DFT results

At the ωB97M(2)//PBE0-D3(BJ) level, the gas-phase reaction Ni(nacnac)2 → Ni(nacnac) + nacnac (nacnac: N,N'-dimethyl-2,4-pentanediiminato) (remark: not checked against measurements) shows a BDE at 298 K of 332.8 kJ/mol.

At the r2SCAN-D4//PBE0-D3(BJ) level, the gas-phase reaction Al(tfac)3 → Al(tfac)2 + tfac (tfac: trifluoroacetylacetonato) (remark: not checked against measurements; the program warned about an electronic state) shows a BDE at 298 K of 394.3 kJ/mol.

According to ωB97M-V//PBE0-D3(BJ), the gas-phase reaction TaCl5(C2H4) → TaCl5 + C2H4 (remark: not checked against measurements) has a BDE at 298 K of 28.1 kJ/mol, a Gibbs energy change on reaction at 298 K and 1 bar of -15 kJ/mol, a Gibbs energy change on reaction at 500 K and 1 bar of -44 kJ/mol and a Gibbs energy change on reaction at 700 K and 1 bar of -71 kJ/mol.

According to ωB97M(2)//PBE0-D3(BJ), the gas-phase reaction InMe2(NCO) → InMe2 + NCO (remark: not checked against measurements) has a BDE at 298 K of 412.1 kJ/mol.

At the ωB97M(2)//PBE0-D3(BJ) level, the gas-phase reaction AsMe2(SMe) → AsMe2 + SMe (remark: not checked against measurements) shows a BDE at 298 K of 258.9 kJ/mol.

At the r2SCAN-D4//PBE0-D3(BJ) level, the gas-phase reaction BH2(iPr) → BH2 + iPr (remark: not checked against measurements) shows a BDE at 298 K of 378.5 kJ/mol.

At the ωB97M-V//PBE0-D3(BJ) level, the gas-phase reaction Si(NHMe)(NMe2)3 → Si(NMe2)3 + NHMe (remark: not checked against measurements) shows a BDE at 298 K of 445.4 kJ/mol, a Gibbs energy change on reaction at 298 K and 1 bar of 386 kJ/mol, a Gibbs energy change on reaction at 500 K and 1 bar of 345 kJ/mol and a Gibbs energy change on reaction at 700 K and 1 bar of 305 kJ/mol.

According to ωB97M-V//PBE0-D3(BJ), the gas-phase reaction Ir(iPr-amd)(cod) → Ir(cod) + iPr-amd (cod: 1,5-cyclooctadiene, iPr-amd: N,N'-diisopropylacetamidinato) (remark: not checked against measurements) has a BDE at 298 K of 469.2 kJ/mol, a Gibbs energy change on reaction at 298 K and 1 bar of 401 kJ/mol, a Gibbs energy change on reaction at 500 K and 1 bar of 352 kJ/mol and a Gibbs energy change on reaction at 700 K and 1 bar of 303 kJ/mol.

According to ωB97M-V//PBE0-D3(BJ), the gas-phase reaction InMe2(SH) → InMe2 + SH (remark: not checked against measurements) has a BDE at 298 K of 336.2 kJ/mol, a Gibbs energy change on reaction at 298 K and 1 bar of 293 kJ/mol, a Gibbs energy change on reaction at 500 K and 1 bar of 263 kJ/mol and a Gibbs energy change on reaction at 700 K and 1 bar of 233 kJ/mol.

At the r2SCAN-D4//PBE0-D3(BJ) level, the gas-phase reaction Ga(iPr)Cl2 → GaCl2 + iPr (remark: not checked against measurements) shows a BDE at 298 K of 253.3 kJ/mol.

According to ωB97M(2)//PBE0-D3(BJ), the gas-phase reaction AlCl(NMe2)2 → Al(NMe2)2 + Cl (remark: not checked against measurements) has a BDE at 298 K of 508.3 kJ/mol.

According to CCSD(T)//PBE0-D3(BJ), the gas-phase reaction AlBr3(OMe2) → AlBr3 + Me2O has a BDE at 298 K of 134.5 kJ/mol.

According to CCSD(T)//PBE0-D3(BJ), the gas-phase reaction BiCl2(OMe) → BiCl2 + OMe (remark: not checked against measurements) has a BDE at 298 K of 260.0 kJ/mol.

According to r2SCAN-D4//PBE0-D3(BJ), the gas-phase reaction Li(C5Me5) → Li + C5Me5 (remark: not checked against measurements) has a BDE at 298 K of 281.5 kJ/mol.

At the ωB97M-V//PBE0-D3(BJ) level, the gas-phase reaction In(dmamp)3 → In(dmamp)2 + dmamp (dmamp: 1-dimethylamino-2-methyl-2-propoxo) (remark: not checked against measurements) shows a BDE at 298 K of 364.3 kJ/mol, a Gibbs energy change on reaction at 298 K and 1 bar of 290 kJ/mol, a Gibbs energy change on reaction at 500 K and 1 bar of 238 kJ/mol and a Gibbs energy change on reaction at 700 K and 1 bar of 187 kJ/mol.

At the r2SCAN-D4//PBE0-D3(BJ) level, the gas-phase reaction Mo(vinyl)F5 → MoF5 + vinyl (remark: not checked against measurements) shows a BDE at 298 K of 157.4 kJ/mol.

According to ωB97M-V//PBE0-D3(BJ), the gas-phase reaction Sc(SiH3)3 → Sc(SiH3)2 + SiH3 (remark: not checked against measurements) has a BDE at 298 K of 206.0 kJ/mol, a Gibbs energy change on reaction at 298 K and 1 bar of 168 kJ/mol, a Gibbs energy change on reaction at 500 K and 1 bar of 139 kJ/mol and a Gibbs energy change on reaction at 700 K and 1 bar of 112 kJ/mol.

According to CCSD(T)//PBE0-D3(BJ), the gas-phase reaction ZrCl3I → ZrCl3 + I (remark: not checked against measurements) has a BDE at 298 K of 327.9 kJ/mol.

According to ωB97M(2)//PBE0-D3(BJ), the gas-phase reaction Ir(triaz)3 → Ir(triaz)2 + triaz (triaz: 1,3-diisopropyltriazenido) (remark: not checked against measurements) has a BDE at 298 K of 318.9 kJ/mol.

At the CCSD(T)//PBE0-D3(BJ) level, the gas-phase reaction Ti(OMe)4(SMe2) → Ti(OMe)4 + Me2S (remark: not checked against measurements) shows a BDE at 298 K of 37.6 kJ/mol.

At the r2SCAN-D4//PBE0-D3(BJ) level, the gas-phase reaction AsCl2 → AsCl + Cl shows a BDE at 298 K of 315.9 kJ/mol.

According to r2SCAN-D4//PBE0-D3(BJ), the gas-phase reaction SnMe(OH)3 → Sn(OH)3 + Me has a BDE at 298 K of 256.6 kJ/mol.

According to ωB97M-V//PBE0-D3(BJ), the gas-phase reaction WOCl4(NH2Me) → WOCl4 + MeNH2 (remark: this method missed its lab check) has a BDE at 298 K of 105.8 kJ/mol, a Gibbs energy change on reaction at 298 K and 1 bar of 59 kJ/mol, a Gibbs energy change on reaction at 500 K and 1 bar of 27 kJ/mol and a Gibbs energy change on reaction at 700 K and 1 bar of -5 kJ/mol.

According to PBE0-D3(BJ), the gas-phase reaction Ga(iPrCp) → Ga + iPrCp (remark: not checked against measurements) has a BDE at 298 K of 338.0 kJ/mol and a reaction entropy at 298 K and 1 bar of 139 J/(mol K).

At the CCSD(T)//PBE0-D3(BJ) level, the gas-phase reaction MoF5(hmds) → MoF5 + hmds (hmds: bis(trimethylsilyl)amido) (remark: not checked against measurements) shows a BDE at 298 K of 261.9 kJ/mol.

At the r2SCAN-D4//PBE0-D3(BJ) level, the gas-phase reaction TaEt4 → TaEt3 + Et (remark: a ground state's spin is unsure) shows a BDE at 298 K of 262.9 kJ/mol.

At the r2SCAN-D4//PBE0-D3(BJ) level, the gas-phase reaction ZnCl2(AsH3) → ZnCl2 + AsH3 (remark: not checked against measurements) shows a BDE at 298 K of 30.8 kJ/mol.

According to ωB97M-V//PBE0-D3(BJ), the gas-phase reaction YCl2(OMe) → YCl2 + OMe (remark: not checked against measurements) has a BDE at 298 K of 489.6 kJ/mol, a Gibbs energy change on reaction at 298 K and 1 bar of 449 kJ/mol, a Gibbs energy change on reaction at 500 K and 1 bar of 418 kJ/mol and a Gibbs energy change on reaction at 700 K and 1 bar of 387 kJ/mol.

At the PBE0-D3(BJ) level, the gas-phase reaction As(NCO)3 → As(NCO)2 + NCO (remark: not checked against measurements) shows a BDE at 298 K of 314.3 kJ/mol and a reaction entropy at 298 K and 1 bar of 167 J/(mol K).

According to ωB97M(2)//PBE0-D3(BJ), the gas-phase reaction Ge(triaz)2 → Ge(triaz) + triaz (triaz: 1,3-diisopropyltriazenido) (remark: not checked against measurements) has a BDE at 298 K of 293.8 kJ/mol.

According to PBE0-D3(BJ), the gas-phase reaction Cu(mmp) → Cu + mmp (mmp: 1-methoxy-2-methyl-2-propoxo) (remark: not checked against measurements) has a BDE at 298 K of 249.2 kJ/mol and a reaction entropy at 298 K and 1 bar of 131 J/(mol K).

According to ωB97M(2)//PBE0-D3(BJ), the gas-phase reaction CoCp(CO)(NH3) → CoCp(CO) + NH3 (remark: this method missed its lab check; a ground state's spin is unsure) has a BDE at 298 K of 49.6 kJ/mol.